DFT results

- the third transition state in the aqueous oxidation of the Si-Si bond of SiF3-SiH2PH2 (a cluster model of phosphorus-doped silicon) by H2O2, 3 further explicit waters, etchant at 1 mol/L, multistep oxidation; at this point: Si-O forms, Si-Si breaks, O-O breaks and H transfer: ωB97M-V/SMD//B3LYP-D4 WBI of the Si–Si bond to the leaving group 0.64, IAO atomic charge at the Si centre 1.77 e, q_IAO(leaving Si) 0.29 e
- inward transport of atomic fluorine at the NiAl (100) facet terminated by aluminum, the most weakly bound atom of an adsorbed layer of 10.6 F atoms/nm² (7 per cell), with the others left on the surface, from its most stable site up to 2.15 Å deep to that 2.15 to 4.3 Å deep: BEEF-vdW on rescaled rev-vdW-DF2 geometries (remark: not checked against measurements; run without spin, though it may be magnetic; not the effective barrier, as the route passes a lower minimum that would trap the atom) transition-state energy relative to the initial state, excluding zero-point energy 2.85 eV
- adsorbate-free Ir(111), band of the antisymmetric Mo-O stretch of O bonded to Ir and Mo (one mode per cell) at the reacting site before the step MoO2Cl* → MoO2* + Cl* (earlier: MoO2Cl2 dissociates at its bond to Cl), 1.0 nm² cell: PBEsol average length of the bonds undergoing the stretching vibration 1.774 Å
- Si(111):H (1 H per top Si), etch step (*Si)3Si(OCH3) + HCl(g) → (*Si)2SiCl(OCH3) + *SiH (HCl breaking the Si-Si back bond), 1.15 nm² cell: RPBE//r²SCAN+rVV10 (remark: not checked against measurements) adsorption energy E_ads before reaction (negative = exothermic) -0.04 eV, reaction energy from separated reactants to product 0.51 eV
- Ta at an Zr site in a-Ni50Zr50, mean over sites: RPBE on r²SCAN geometries (remark: not checked against measurements; a learned potential made the glass; only 1 site gave a value; sites were chosen for an easy hop of the host's atom) E_bind to an adjacent Zr vacancy (> 0 for attraction) -0.10 eV, vacancy exchange barrier with a neighboring Zr vacancy 0.62 eV
- amorphous ternary oxide containing gallium and zinc in a mole ratio of 1 to 1, O atom (bonded to 2 Ga and 1 Zn; 3.49 Å from the defect) at interstitial H (charge -1; as H on metal; nearest metals Zn at 1.7 Å, Zn at 1.8 Å, Ga at 3.0 Å, Ga at 3.1 Å and Ga at 3.1 Å): r2SCAN (remark: such values missed their lab check; a learned potential made the glass; usually not the lowest form at this charge) ¹⁷O C_Q 5.30 MHz, EFG asymmetry parameter η 0.40
- initially bare monoclinic WO3(001), after adsorbing 1.8 HCl per nm², removal of one surface atom as WO2Cl2(g), 1.08 nm² cell: HSE06//r²SCAN+rVV10 (remark: not checked against measurements; an upper bound) removal energy at the easiest site found, with any ligands taken from the surface 2.85 eV
- pristine InP(110) surface, etch step *PH2 + *PH → *P + PH3(g) (PH3 forming from PH2 and a neighbouring PH; once the site has reacted with 3 HF), 1.47 nm² cell: HSE06-D3(BJ)//r²SCAN+rVV10 (remark: not checked against measurements; a better way to the gas may need less; the reference surface relaxed to a lower form) reaction energy of the product desorption step 1.35 eV
- amorphous ternary oxide containing indium and zinc in a mole ratio of 1 to 1, O atom (bonded to 1 In and 3 Zn; 2.95 Å from the defect) at an O vacancy holding one H (charge -1; as H on metal; the missing O was bonded to 1 In and 2 Zn; nearest metals Zn at 1.7 Å, Zn at 1.9 Å, In at 2.1 Å, Zn at 3.3 Å and Zn at 3.5 Å): r2SCAN (remark: such values missed their lab check; a learned potential made the glass; it may ionize in a larger cell; metals trap two of the electrons, and in HSE06 such forms are almost never as stable as charge +1) ¹⁷O C_Q -2.14 MHz, EFG asymmetry parameter η 0.53
- YAG (Al5Y3O12) (Ia-3d), Co-for-Al substitution (Co_Al), on the 16a site with 6 O neighbours at a mean 1.92 Å: DD-RSH-CAM (remark: this charge state isn't settled) nearest-neighbour Co–O distance, charge state +4 1.83 Å, Co off-site displacement, q = +4 0.26 Å, nearest-neighbour Co–O distance, charge state -1 2.09 Å, Co off-site displacement, q = -1 0.00 Å
- Pd (Fm-3m), P trapped at a vacancy, vacancies in equilibrium, under 1 bar each of PH3 and H2, if no compound forms: r²SCAN+rVV10 on rescaled r²SCAN geometries (remark: not checked against measurements; run without spin, though r2SCAN would give the crystal moments; beyond the dilute limit, so only a formal value) log10 of the equilibrium concentration of dissolved P in atoms per host atom at 100 °C 19.0, log10 of the equilibrium concentration of dissolved P in atoms per host atom at 400 °C 11.6, log10 of the equilibrium concentration of dissolved P in atoms per host atom at 800 °C 8.3
- amorphous SiO2 with 4.1 OH per nm², reaction O-H* + O-Mg(EtCp)* → (O)2Mg* + EtCpH (later ligand exchange; following O-H* + Mg(EtCp)2 → O-Mg(EtCp)* + EtCpH; the grafted Mg is bonded to one O and one OH of the surface), 1.45 nm² cell: r²SCAN+rVV10 (remark: this method missed its lab check on barriers; one patch of a glass that a learned potential made) ETS − EIS (activation barrier from the start of the path) 0.59 eV, reverse barrier from the adsorbed products 0.47 eV, maximum rise in energy from any state to a later one on the full reaction and desorption profile 2.18 eV
- amorphous In-Ga-Zn oxide (In:Ga:Zn = 4:1:1), O atom (bonded to 1 In and 2 Zn at 1.90 to 2.07 Å), defect-free, quenched sample 6: HSE06 on r²SCAN geometries (remark: such values missed their lab check; a learned potential made the glass) ¹⁷O C_Q 5.37 MHz
- one B atom on free-standing monolayer h-BN with a 21.8° tilt boundary of pentagons and heptagons, with B-B bonds, the relaxed defect's two sides differ, and one is called the upper, where it lands from above: r²SCAN+rVV10 (remark: bonds of the sheet break open) magnetic moment from the integrated net spin density 1 μB
- aqueous cleavage of the Si-O bond of Si(CH3)(OH)2-OSiH3 (a cluster model of a low-k organosilicate) by H2O2 (keeping its O-O bond), 3 further explicit waters, etchant at 1 mol/L, associative path: ωB97M-V/SMD//B3LYP-D4 (remark: this method missed its lab check; in ωB97M-V/SMD it lies below a neighboring minimum, so is no barrier from that side) Gibbs free energy of the first transition state (Si-O bond formation and 2 H transfers) relative to the separated reactants at 25 °C 96.6 kJ/mol, ΔG of TS2 vs. separated reactants (H transfer, 25 °C) 97.8 kJ/mol
- monoclinic ZrO2 (P21/c), Mg on Zr's site next to Sc on Zr's site, in its lowest form at each charge: DD-r²SCAN (remark: not checked against measurements) relaxation volume of the defect with charge -1, electron chemical potential at the VBM 0.4 Å³, defect relaxation volume in charge state -1 at EF = E_CBM 0.0 Å³, slope of defect formation energy vs. (001) biaxial tensile strain, charge state -1, Fermi level at VBM 15 meV/%, strain derivative of the defect formation energy under uniaxial tension along [100], charge state -1, Fermi level at the VBM -74 meV/%
- Zn2SiO4 (amorphous), reaction Si-O + HCl → Si-Cl + H-O of one molecule with one Si-O bond, at one 1.61 Å bond picked as typical, with the attacked Si bonded to 4 O, and the leaving O to 1 Si and 2 Zn at angles of 108° and 143° to the bond: rev-vdW-DF2 on r²SCAN+rVV10 geometries (remark: the same calculation in r2SCAN+rVV10 missed its lab check on reaction energies; a learned potential made the glass; other bonds change too; the search is unsure in glasses with a metal; the molecule falls apart with no barrier; the attacked bond doesn't fully break; includes a lasting rearrangement of the glass) energy of the product minus that of the free molecule plus the empty glass 1.12 eV
- NiCp(NO) adsorbed on Si-terminated NiSi2(111) precovered with 5.2 CH3 per nm², 1.15 nm² cell: rev-vdW-DF2 nickel–nitrogen bond length in the adsorbate 1.85 Å, nitrogen–oxygen bond length in the adsorbate 1.51 Å
- zircon-type HfSiO4, Fe-for-Hf substitution (Fe_Hf), charge +1, spin 7/2, about C1 symmetry, nucleus: O with 1 Si at 1.63 Å, 1 Fe at 2.03 Å and 1 Hf at 2.13 Å, 2.03 Å from the atom with the most spin: r²SCAN on HSE06 geometries (remark: in a test radical the isotropic part was over 25% off the all-electron value) Fermi contact hyperfine coupling a_iso of ¹⁷O -9.23 MHz, A_dip(¹⁷O) (A∥ = A_iso + 2A_dip) -2.90 MHz
- Ga on Zr's site in amorphous Zr41Si11N48, mean over sites: RPBE on r²SCAN geometries (remark: not checked against measurements; a learned potential made the glass) substitutional energy with respect to bulk gallium and bulk zirconium 3.10 eV
- α-Bi2Te3, Cd-for-Bi substitution (Cd_Bi): DD-RSH-CAM nearest-neighbour Cd–Te distance, charge state -1 2.94 Å, Cd off-site displacement, q = -1 0.20 Å
- bare wurtzite ZnO(10-10), surface O atom (bonded to 2 Zn, and to Si of the adsorbate; level with the adsorbate-free surface's top heavy atom) beside reacted SiH4 (split into SiH3 (on O) and H (on Zn)), coverage 0.75 per nm²: PBEsol ΔSCF on r²SCAN+rVV10 geometries (remark: its lab check passed, but had no case like this; other products may be lower) O 1s binding energy (referenced to the vacuum level of the adsorbate-free surface, calibrated to one measured line) 536.69 eV, XPS chemical shift of O 1s from the substrate component 1.08 eV
- chlorinated monoclinic HfO2(-111) with 2.3 terminal Cl per nm² and 6.9 bridging Cl per nm², one impact of a neutral 50 eV Ar atom, incident along the normal, aimed at a point 0.1 Å from the highest Hf atom, on a line that passes 0.10 Å from Hf at the top and 1.27 Å from O 1.5 Å below the top, slab at 0 K, depths below the host's highest atom, negative above it: r²SCAN molecular dynamics (remark: one trajectory, not a mean) Ek(projectile) at t = 26 fs 2.07 eV, Ek(projectile) at t = 33.8 fs 17.36 eV, Ek(projectile) at t = 40.7 fs 19.27 eV, Ek(projectile) at t = 47.4 fs 19.92 eV, Ek(projectile) at t = 60.6 fs 20.14 eV, Ek(projectile) at t = 67.1 fs 20.14 eV
- adsorbate-free Mo(110), band of the C-H stretch of CH3 bonded to Mo and Si (the higher in wavenumber of 2 such; 2 modes per cell) at the reacting site before the step Cl* + SiMe3* → SiMe3Cl (earlier: SiMe3Cl dissociates at its bond to Cl), 1.1 nm² cell: rev-vdW-DF2 average length of the bonds undergoing the stretching vibration 1.103 Å